ZnSrSO5 (C2/c) / HSE06 / computed band gap 3.41 eV
GaAl2BP4 (P3m1) / revTPSS / computed band gap 0.89 eV
Sc2LaNC2 (P-3m1) / HSE06 / computed band gap 0.00 eV
InAlGaB2N5 (Cm) / GW (G0W0@r2SCAN) / computed band gap 3.24 eV
Pd4NiCoFe2P4 (I-42m) / r2SCAN-L / computed band gap 0.00 eV
Sn3Ge2Si3 (Cm) / HSE06 / computed band gap 0.54 eV
InTi2 (Cmcm), (001) biaxial strain, ε = -2.25% / HSEsol / computed band gap 0.00 eV
BeHg2Zn2Se5 (I-4m2), -1.2% uniaxial strain along [100] / HSE06 / computed band gap 1.31 eV